When an O atom (neighbours Ga at 1.93 Å (which has 4 O), Ga at 1.98 Å (5 O), Zn at 2.06 Å (4 O), In at 2.33 Å (6 O); 2.44 Å from the defect) at an O vacancy (charge 0; the missing O was bonded to 1 In, 1 Ga and 2 Zn; nearest metals Zn at 1.4 Å, Zn at 1.7 Å, In at 2.3 Å, Ga at 2.7 Å and Ga at 3.1 Å) in InGaZnO4 quenched into the amorphous state at 3 K ps⁻¹ (broadened by 1 eV, energy scale aligned to the experimental peak of ZnO) is calculated with LAK with a full core hole on r²SCAN geometries (remark: such values missed their lab check; a learned potential made the glass; includes a lasting rearrangement of the glass), the photon energy at which the O K-edge absorption cross section first reaches 0.25 Mb is 532.26 eV, the spectral centroid Ec of the oxygen K-edge absorption in the range 528 to 548 eV is 538.34 eV, the O K-edge XAS peak position (1st of 3 peaks) is 533.8 eV, the O K-edge XAS peak position (peak 2 of 3) is 536.6 eV and the oxygen K-edge NEXAFS peak position (3rd peak out of 3) is 538.6 eV.